Calculations on LaPdGa3Ge [I4mm] with DFT-r2SCAN yield a plasma frequency of 4.02 eV, an rms Fermi velocity ⟨v_F²⟩^(1/2) of 5.85 ×10⁵ m/s, a ρλ of 19.1 ×10⁻¹⁶ Ω m², an ωp,min of 2.55 eV, a maximum plasma frequency of 4.58 eV and a ρλ along the most favorable axis of 14.9 ×10⁻¹⁶ Ω m².